DFT results

Formula, Symmetry, System, Theory, Remark, Result
TaNb5S8, Pm, -, DFT (PBEsol), -, atomic volume 18.7 Å^3/atom
MnBiSe2Br, Pnma, -, r2SCAN meta-GGA, not the ground state, max. atomic spin moment m_s 4.564 Bohr magnetons
Li2TlCl3, -, "(010) film, about 8 Å thick (on the ordered crystal's own axes)", DFT-LDA, -, theoretical smallest direct gap 3.241 eV
HfTi4Se8Te2, P-3m1, "Ti-site Zr (Zr_Ti) (site 1 of 2), site fraction 1/12", HSE06+D3(BJ), -, density of states N(E) averaged over approximately E_F ± 0.4 eV 0.222 states/eV per atom
Ta2NbIr, P42/mmc, "neutral Ir vacancy, 32-atom cell", r2SCAN+SOC, -, density of states N(E) averaged over approximately E_F ± 0.4 eV 0.669 states/eV per atom
Fe2Pd8Sb(110) slab, C2/m, slab thickness = 7.6 Å, r2SCAN meta-GGA, -, work function 4.43 eV
Ti4Ru5Al, P4/mmm, -, r2SCAN meta-GGA, -, density of states N(E) averaged over approximately E_F ± 0.4 eV 0.276 states/eV per atom
ZrTi2V3C6, C2/m, "Ti-site Mn (Mn_Ti), site fraction 1/4", DFT-LDA, -, density of states N(E) averaged over approximately E_F ± 0.4 eV 0.479 states/eV per atom; spin polarisation near the Fermi level 3.57 %; total magnetic moment per cell 1.647 Bohr magnetons; max. atomic spin moment m_s 1.956 Bohr magnetons